When WTiP2 (Imm2) is calculated with r2SCAN, the mass per unit volume is 8.29 g/cm^3, the decomposition energy (negative if stable) is -9 meV/atom, the cohesive energy per atom is 5.74 eV per atom and the density of states at the Fermi level is 0.08 per eV per atom.
We ran r2SCAN on Rh2LaGe7 (Cmmm) and found that its mass per unit volume is 7.13 g/cm^3, its decomposition energy (negative if stable) is 130 meV/atom, its cohesive energy per atom is 4.58 eV per atom and its density of states at the Fermi level is 0.29 per eV per atom.
When K2W3O12Te (P21/c) is calculated with r2SCAN, the mass per unit volume is 5.79 g/cm^3, the decomposition energy (negative if stable) is -5 meV/atom and the cohesive energy per atom is 5.61 eV per atom.
We ran r2SCAN+rVV10 on LiKO2 (P63/mmc) and found that its mass per unit volume is 2.59 g/cm^3, its decomposition energy (negative if stable) is 77 meV/atom and its cohesive energy per atom is 3.42 eV per atom.
When Pd4LiH3 (I-4m2) is calculated with PBEsol, the mass per unit volume is 9.07 g/cm^3 and the density of states at the Fermi level is 0.29 per eV per atom.
We ran r2SCAN on GaPdMg2 (F-43m) and found that its mass per unit volume is 5.70 g/cm^3, its decomposition energy (negative if stable) is 103 meV/atom, its cohesive energy per atom is 2.99 eV per atom and its density of states at the Fermi level is 0.25 per eV per atom.
As measured, BaSiF6 (R-3m) has a density of 4.28 g/cm³ (294 K). When BaSiF6 (R-3) is calculated with r2SCAN+rVV10, the mass per unit volume is 4.59 g/cm^3 and the cohesive energy per atom is 5.44 eV per atom.
When Ba2Y5Mg6 (I4/mmm) is calculated with r2SCAN, the mass per unit volume is 3.46 g/cm^3 and the cohesive energy per atom is 2.76 eV per atom.
When CrBaS3 (P63/mmc) is calculated with r2SCAN, the mass per unit volume is 4.29 g/cm^3, the decomposition energy (negative if stable) is 93 meV/atom, the cohesive energy per atom is 4.32 eV per atom and the density of states at the Fermi level is 0.83 per eV per atom.
When NbTiBa2O6 (Fm-3m) is calculated with r2SCAN, the mass per unit volume is 6.40 g/cm^3, the decomposition energy (negative if stable) is -3 meV/atom, the cohesive energy per atom is 6.50 eV per atom and the density of states at the Fermi level is 0.23 per eV per atom.
When Zr2S3 (cubic) is measured, the density is 4.29 g/cm³ (theoretical density). We ran r2SCAN on Zr2S3 (C2/m) and found that its mass per unit volume is 4.51 g/cm^3, its decomposition energy (negative if stable) is -12 meV/atom, its cohesive energy per atom is 5.92 eV per atom and its density of states at the Fermi level is 0.47 per eV per atom.
We ran r2SCAN+rVV10 on CsRbS (Pnma) and found that its mass per unit volume is 3.82 g/cm^3, its decomposition energy (negative if stable) is -22 meV/atom and its cohesive energy per atom is 2.84 eV per atom.
When RhRuSb2 (Pmc21) is calculated with r2SCAN, the mass per unit volume is 10.02 g/cm^3, the decomposition energy (negative if stable) is 10 meV/atom, the cohesive energy per atom is 4.57 eV per atom and the density of states at the Fermi level is 0.21 per eV per atom.
When CaTbBiTe (P4/mmm) is calculated with PBEsol, the mass per unit volume is 7.26 g/cm^3 and the density of states at the Fermi level is 0.06 per eV per atom.
When AlLiS2 (Pna21) is calculated with r2SCAN, the mass per unit volume is 2.05 g/cm^3, the decomposition energy (negative if stable) is -89 meV/atom and the cohesive energy per atom is 4.24 eV per atom.
We ran r2SCAN on Nb4K2O11 (Cm) and found that its mass per unit volume is 4.29 g/cm^3 and its cohesive energy per atom is 6.23 eV per atom.
We ran r2SCAN on AlPdMg (P4/nmm) and found that its mass per unit volume is 5.01 g/cm^3, its decomposition energy (negative if stable) is 89 meV/atom, its cohesive energy per atom is 3.71 eV per atom and its density of states at the Fermi level is 0.35 per eV per atom.
When Cs2SiAs2 (Ibam) is calculated with r2SCAN+rVV10, the mass per unit volume is 4.22 g/cm^3, the decomposition energy (negative if stable) is -111 meV/atom and the cohesive energy per atom is 3.12 eV per atom.
When MoSeS (P3m1) is calculated with r2SCAN+rVV10, the mass per unit volume is 5.94 g/cm^3, the decomposition energy (negative if stable) is 44 meV/atom, the cohesive energy per atom is 4.74 eV per atom and the density of states at the Fermi level is 0.05 per eV per atom.
When AlGe4Si5 (I-4) (no spin) is calculated with r2SCAN, the mass per unit volume is 3.51 g/cm^3, the cohesive energy per atom is 4.18 eV per atom and the density of states at the Fermi level is 0.275 per eV per atom.
When GaSrAsO (R3m) is calculated with r2SCAN, the mass per unit volume is 4.92 g/cm^3 and the cohesive energy per atom is 4.38 eV per atom.
When CaLa2InH (P4/mmm) is calculated with r2SCAN, the mass per unit volume is 5.48 g/cm^3, the decomposition energy (negative if stable) is 116 meV/atom, the cohesive energy per atom is 3.38 eV per atom and the density of states at the Fermi level is 0.79 per eV per atom.
We ran r2SCAN on Cd2Pt4Si (P4/mmm) and found that its mass per unit volume is 15.01 g/cm^3, its decomposition energy (negative if stable) is 33 meV/atom, its cohesive energy per atom is 4.75 eV per atom and its density of states at the Fermi level is 0.25 per eV per atom.
We ran r2SCAN on Rb2BaBeI6 (Cmc21) and found that its mass per unit volume is 3.78 g/cm^3, its decomposition energy (negative if stable) is 34 meV/atom and its cohesive energy per atom is 2.99 eV per atom.
We ran r2SCAN+rVV10 on NaK2P (F-43m) and found that its mass per unit volume is 2.09 g/cm^3, its decomposition energy (negative if stable) is 51 meV/atom and its cohesive energy per atom is 2.00 eV per atom.
Measurements on Pd3Pb2S2 (laflammeite, monoclinic) find a density of 9.41 g/cm³ (natural mineral, calculated from X-ray cell). When Pd3Pb2S2 (I213) is calculated with r2SCAN, the mass per unit volume is 8.96 g/cm^3, the decomposition energy (negative if stable) is 10 meV/atom, the cohesive energy per atom is 3.89 eV per atom and the density of states at the Fermi level is 0.32 per eV per atom.
When ZrHSe (R-3m) is calculated with r2SCAN, the mass per unit volume is 5.42 g/cm^3, the decomposition energy (negative if stable) is 23 meV/atom, the cohesive energy per atom is 4.64 eV per atom and the density of states at the Fermi level is 0.16 per eV per atom.
We ran r2SCAN on AlTcGe (I4mm) and found that its mass per unit volume is 7.73 g/cm^3.
We ran r2SCAN on Al6NiBa7Si7 (P-6m2) and found that its mass per unit volume is 3.98 g/cm^3, its decomposition energy (negative if stable) is 60 meV/atom, its cohesive energy per atom is 3.93 eV per atom and its density of states at the Fermi level is 0.46 per eV per atom.
When TiCs2O3 (Cmce) is calculated with r2SCAN, the mass per unit volume is 4.41 g/cm^3, the decomposition energy (negative if stable) is -33 meV/atom and the cohesive energy per atom is 5.05 eV per atom.
We ran r2SCAN+rVV10 on NbSr2O4 (I4/mmm) and found that its mass per unit volume is 5.44 g/cm^3, its decomposition energy (negative if stable) is 23 meV/atom, its cohesive energy per atom is 6.25 eV per atom and its density of states at the Fermi level is 0.22 per eV per atom.
We ran r2SCAN on CaP5 (P21/m) and found that its mass per unit volume is 2.55 g/cm^3, its cohesive energy per atom is 3.57 eV per atom and its density of states at the Fermi level is 0.241 per eV per atom.